r²SCAN on r²SCAN+rVV10 geometries gives a freestanding HfO₂ membrane with (101) faces and 6 cation layers, derived from the tetragonal P42/nmc polymorph (indexed on a 3.6 × 3.6 × 5.2 Å cell, 1×2 cell, bare, doped with 2 Y for Hf and 1 O vacancy per 89 Å² cell, dopants in the second cation layer) (remark: the same calculation in r2SCAN+rVV10 missed its lab check; the doped film is only metastable; the doped film is only metastable with the dopants in the middle) a ΔE_seg of Y from the middle of the slab (favorable if < 0) of -0.555 eV per Y.